Computed values

Mg3SeS2 (space group Immm), (010) surface, ending in Mg3SeS2 over Mg3SeS2, from the bulk band edges / HSE06 / ionization potential (IP): 5.60 eV
delta-germanium disulfide (space group No. 142), (1 1 2)-oriented surface, terminated by 0.5 S (out of 5 S), with Ge, 4.5 S (out of 5 S) and 3 S beneath, from the bulk band edges / HSE06 / ionization potential (IP): 7.55 eV